Q: What does r2SCAN with independent particles and HSE06's gap, at 589 nm give for Na₅AsS₄Br₂ in Amm2, orthorhombic?
A: The birefringence at 589 nm, if that lies below the direct gap is 0.043 and the refractive index at 589 nm, if that lies below the direct gap is 1.92.

Q: What does r2SCAN+rVV10 give for Mg2HgZnSe4 in I-42m?
A: The density is 5.09 g/cm³, the energy above competing phases is 29 meV/atom and the cohesive energy is 3.09 eV/atom.

Task: estimate the r2SCAN result for KCuThS3 in Cmcm.
Answer: magnetic moment 0.00 μB/atom

Q: What does r2SCAN+rVV10 give for Cu2ZnSnTe3Se in Cm?
A: The formation energy is -0.29 eV/atom.

Task: estimate the HSE06 result for AgTaWO₆ in R3, rhombohedral.
Answer: strength of the strongest infrared line in HSE06 5426 km/mol per formula unit, strength per volume of all the infrared lines in HSE06 157.98 km/mol per Å³, share of the strongest infrared line in the strength of all, in HSE06 29 % and highest vibration at Γ, without the longitudinal shift, in HSE06 1023 cm⁻¹

Q: What does r2SCAN give for V₃Zn₂ in I4/mmm, tetragonal?
A: The density is 6.71 g/cm³, the energy above competing phases is 40 meV/atom, the cohesive energy is 3.44 eV/atom and the states at Fermi level is 0.39 per eV per atom.

Task: estimate the r2SCAN result for SrRu₂O₆ in P3̄1m, trigonal.
Answer: shear modulus 43 GPa and Young's modulus 113 GPa

Task: estimate the r2SCAN's bands fitted to HSE06's (with spin-orbit coupling) result for rhombohedral ZnIn2S4 in R3m.
Answer: band gap of the bands used, in HSE06 with spin-orbit coupling 1.08 eV

Task: estimate the r2SCAN+rVV10 result for HfSnO₄ in Cmmm, orthorhombic.
Answer: bulk modulus 221 GPa

Q: What does r2SCAN+rVV10, from the Fermi surface give for Ag₂TeSe₂ in C2/m, monoclinic?
A: The mean plasma frequency is 3.17 eV.

Q: What does r2SCAN give for a (0 1 0)-oriented surface of ZrSnO₄ in Cmmm, orthorhombic?
A: The surface energy is 1.31 J/m2.

Q: What does Eliashberg theory (on r2SCAN's linear response, with PBEsol's spin-orbit correction) give for La3HgO in Imma?
A: The Sommerfeld coefficient γ in r2SCAN, with any correction for spin-orbit coupling is 8.56 mJ/(mol K²), the superconducting temperature by anisotropic Eliashberg theory in r2SCAN, with any correction for spin-orbit coupling is 0.5 K, the electron-phonon coupling λ is 0.47, the superconducting temperature by isotropic Eliashberg theory is 0.5 K, the London penetration depth without defects is 88 nm and the coherence length without defects in r2SCAN, with any correction for spin-orbit coupling is 789 nm.

Task: estimate the r2SCAN result for LuCo₃Be₂ in P6/mmm, hexagonal.
Answer: ratio of the second-greatest to the greatest of the three principal plasma energies 0.55, share of sunlight that a flat surface absorbs 35 %, transmittance of daylight through a film 10 nm thick 24 %, plasmonic quality −ε1/ε2 at 633 nm 0.37, reflectance at 633 nm 64 % and contrast of the reflectance between polarisations at 633 nm 7 points

Q: What does r2SCAN give for Co₇Ge in Cmmm, orthorhombic?
A: The largest atomic moment is 1.87 μB, the magnetisation is 1.58 T, the size of the spin polarisation at Fermi level is 49 % and the lead of parallel spins over the best other order is 145 meV per magnetic atom.

Q: What does r2SCAN+U give for Zn₃MnFe₈O₁₆ in R3m, rhombohedral?
A: The largest longitudinal piezoelectric stress coefficient is 0.08 C/m², the largest longitudinal piezoelectric strain coefficient is 0.4 pC/N, the largest piezoelectric shear coefficient is 0.6 pC/N, the hydrostatic piezoelectric coefficient is 0.1 pC/N, the least principal strain coefficient in a field along the polar axis is -0.2 pC/N and the largest transverse coefficient e31,f of a clamped film is 0.05 C/m².

Task: estimate the time-dependent r2SCAN result for CeTh₂S₃ in P3̄m1, trigonal.
Answer: main peak of electron energy loss by TDDFT 27.9 eV

Q: What does r2SCAN give for the (201) surface of CaPb3Se4 in Cmmm?
A: The surface energy is 0.26 J/m2.

Task: estimate the r2SCAN result for Mo₂CrIr₅ in Amm2, orthorhombic.
Answer: depth of absorption at 30.4 nm by TDDFT 9.7 nm, depth of absorption at 58.4 nm by TDDFT 3.9 nm, reflectance at 30.4 nm by TDDFT 2.15 % and reflectance at 58.4 nm by TDDFT 33.7 %

Task: estimate the AMSET without the carriers' screening of phonons (r2SCAN's bands fitted to HSE06's, with spin-orbit coupling) result for Cu₂TiSe₃ in C2/m, monoclinic.
Answer: share of polar phonons in the pure crystal's scattering of electrons at 600 K 94 %, ratio of the best axis's peak power factor with electrons at 600 K by AMSET to the worst axis's at that doping 10.5, peak power factor with electrons at 600 K by AMSET along the best axis 38.5 μW/(cm K²), conductivity with 10¹⁹ electrons per cm³ at 600 K by AMSET 30 S/cm and mobility with 10¹⁹ electrons per cm³ at 600 K by AMSET 19 cm²/(V s)

Q: What does r2SCAN give for La₄P₃Se in Cmmm, orthorhombic?
A: The phonon-limited resistivity at 300 K along the best direction in r2SCAN, with any correction for spin-orbit coupling is 22.27 μΩ cm.

Task: estimate the r2SCAN result for the (100) surface of Sc2SiTe in I41/amd.
Answer: work function 4.21 eV

Q: What does G0W0@r2SCAN, with spin-orbit coupling where it matters, averaged at 300 K, over all directions give for gallium(III) telluride (Ga₂Te₃) in Cc, monoclinic?
A: The mean electron mass by G0W0 is 0.302 mₑ.

Q: What does r2SCAN give for Cd₄ZnTe₅ in I4̄, tetragonal (temperature: 300)?
A: The lattice thermal conductivity in its best direction at 300 K by the Boltzmann equation in r2SCAN is 4.64 W/(m K), the mean lattice thermal conductivity with one isotope of each element at 300 K by the Boltzmann equation in r2SCAN is 4.55 W/(m K), the share of the heat-carrying phonons' scattering that is by four-phonon collisions at 300 K by the Boltzmann equation in r2SCAN is 21.1 %, the free path beyond which half of the heat is carried at 300 K by the Boltzmann equation in r2SCAN is 178.1 nm, the lattice thermal conductivity along a at 300 K by the Boltzmann equation in r2SCAN is 4.64 W/(m K) and the lattice thermal conductivity along b at 300 K by the Boltzmann equation in r2SCAN is 4.64 W/(m K).

Task: estimate the HSE06 result for bismuth(III) sulfate (Bi₂(SO₄)₃) in C2/c, monoclinic.
Answer: electronic permittivity 2.94, lowest optical vibration at Γ 34 cm⁻¹ and highest vibration at Γ, with the longitudinal shift 1268 cm⁻¹